First-principles data

Within r2SCAN meta-GGA, orthorhombic AuNi₂Fe (Pmmm, no. 47) is found to have a site moments (Fe) of 3.19 μB and a site moments (Ni) of 0.78 μB. triclinic C₁₄H₂₀CoN₈O₈ (P1̄, no. 2) was studied in r²SCAN+rVV10, where its site moments (Co) equals 2.54 μB. triclinic C₂₈H₂₄Cl₂CuN₁₆O₈ (P1̄, no. 2) was studied in r²SCAN+rVV10, where its site moments (Cu) equals 0.66 μB. tetragonal MnSr₄As₄ (P4₂/nmc, no. 137) was studied in r²SCAN+rVV10, where its site moments (Mn) equals 3.35 μB and its site moments (As) equals -0.11 μB.